Calculated properties

At the LAK on r²SCAN geometries level, an In atom (with a share of the trapped electrons; neighbours O at 2.11, 2.23, 2.23, 2.28 and 2.42 Å; nearest metal In at 3.22 Å; 1.95 Å from the defect) at an O vacancy (charge 0; the missing O was bonded to 4 In; nearest metals In at 1.8 Å, In at 1.9 Å, In at 2.2 Å, In at 2.9 Å and In at 3.5 Å) in amorphous In2O3 (remark: such values missed their lab check, which had only other elements; a learned potential made the glass; it may ionize in a larger cell) shows a quadrupole coupling constant C_Q of ¹¹⁵In of 78 MHz and an electric field gradient asymmetry parameter of 0.35.